First-principles data

According to PBE0-D3(BJ) on r²SCAN+rVV10 geometries, the reaction Si-CH3 + H2O → Si-OH + CH4 of one molecule with one Si-CH3 bond in a-SiCN:H with 39 at.% H (modeled as Si36N22C28H54) (lowest-lying among such bonds considered) (remark: barely checked against measurements; the glass is a bond-switching model; probably about 0.2 eV too low, to judge by coupled cluster on molecules) has an energy of the activated complex relative to the free gas and the bare glass of 1.47 eV.

According to PBEsol, the Co_Al defect in cubic RuAl (ruthenium aluminide) in Pm-3m (remark: it's magnetic in only some functionals) has a Co defect site moment along the supercell's total magnetic moment of 1.29 μB.

According to r²SCAN, F-43m InAs containing 5.6×10²⁰ cm⁻³ of Sn_In defects (3.12% of In sites) (periodic doping, neutral charge state, lattice vectors held at pristine r2SCAN+rVV10 values, SOC off) (remark: the same calculation in HSE06 missed its lab check; the Fermi level is uncertain; the sampled k-points may miss some valleys) has a Fermi level position above the VBM of 1.377 eV and an upward shift of the absorption onset energy of 1.361 eV.

According to r²SCAN on r²SCAN+rVV10 geometries, a surface O atom (bonded to Si, and to Hf of the adsorbate; 0.2 Å above the adsorbate-free surface's top heavy atom) beside the adsorbed product of the step O-Hf(MeCp)2(OMe)* + H → O-Hf(MeCp)2* + MeOH (earlier: Hf(MeCp)2Me(OMe) binds at O-H and loses Me as CH4) on α-cristobalite SiO2(101) with 4.9 Q³ silanols/nm² (adsorbate coverage of 0.61 per nm²) (remark: the product may have lower forms) has an atoms-in-molecules (AIM) charge on O in the ground state of -1.50 e and a net Bader charge of the core-ionized oxygen atom, core-hole charge included of -0.85 e.

At the LAK + Landauer transport level, interstitial O at the 52.2° Σ75 asymmetric GB in bcc Mo with (3 -4 0)/(2 -11 10) planes (site no. 58 of 142 in order of increasing energy from a machine-learning potential, 0.67 solutes per nm²) (remark: the same calculation in r2SCAN missed its lab check on pure metals' clean boundaries; it moved off that site as it relaxed) shows a segregation-induced change in GB specific resistance of 0.022 fΩ m², a specific resistance of 1.02 fΩ m², an average reflection probability R for electrons incident from the (3 -4 0) grain of 54.1 %, an average reflection probability R for electrons incident from the (2 -11 10) grain of 53.3 % and an areal Landauer conductance of 0.5262 ×10¹⁵ S/m².

At the r²SCAN level, an ordered alloy with C on 1 of 8 Al sites in AlN in P63mc (wurtzite structure, neutral Al7CN8 cell of symmetry P3m1, in tension along [0001], other stresses relaxed) (remark: run without spin, though a magnetic state lies lower at the highest stress) shows an energy relative to the unstrained structure at 8.4% tensile strain of 66.7 meV atom⁻¹.

According to ωB97M-V/C-PCM//B3LYP-D4, the aqueous oxidation of the Si-Si bond of SiH(OSiH3)2-SiH3 (a cluster model of silicon's native oxide) by H2O2 (1 M etchant, +3 explicit H2O, multi-step oxidation) (remark: this method missed its lab check) has a free energy of the pre-reaction complex with respect to the isolated reactants at 25 °C of 36.4 kJ mol⁻¹, a ΔG(INT) vs. separated reactants (adduct, 25 °C) of 75.9 kJ mol⁻¹, a second transition-state free energy at 25 °C for silicon–oxygen bond formation with hydrogen transfer and cleavage of the Si–Si and O–O bonds, referenced to infinitely separated reactants of 110.1 kJ mol⁻¹ and a G_rel of the product complex (25 °C, reference: infinitely separated reactants) of -519.8 kJ mol⁻¹.

At the ωB97M-V/SMD//B3LYP-D4 level, the transition state in the aqueous cleavage of the Si-Si bond of Si(SiH3)2(OH)-SiH3 (a cluster model of silicon) by water (helped by H3PO4) (3 further explicit waters, etchant at 1 mol/L, direct path with no adduct; at this point: Si-O forms, Si-Si breaks and 3 H transfers) shows a WBI of the Si–Si bond to the leaving group of 0.09, an IAO partial charge of the central Si of 1.01 e, an IAO partial charge of the leaving silicon atom of -0.23 e and a bond order (Wiberg) of the nascent Si–O bond of 0.67.